Calculated properties

orthorhombic Hf-Bi compound HfBi₂ (space group Pnnm)
functional: r2SCAN+rVV10
bulk modulus: 80 GPa

triclinic Al₂₃VTe₁₂S₂₄ (space group P1), (110) surface
functional: r2SCAN
remark: perhaps lowered by a distortion
surface energy: 0.63 J/m²

orthorhombic Cs₂AgCl₃ (cesium silver chloride) (space group Pnma)
functional: r2SCAN+rVV10
density-of-states mass of the electrons: 0.47 mₑ
density-of-states mass of the holes: 5.97 mₑ
electrons' least distance to the next band, among the states near their edge: 0.50 eV
electron mass in the lightest direction: 0.38 mₑ
electron mass in the heaviest direction: 0.56 mₑ
distance from the electrons' edge to the other spin's: 0.00 eV

Sc5Hf3N8 (space group R-3m)
functional: r2SCAN
magnetic moment: 0.00 μB per atom